Task: estimate the r2SCAN+U result for orthorhombic LaCr3O6 (Cmcm, #63) (remark: the crystal is unstable).
Answer: energy given off in reacting with ice 0.65 eV per molecule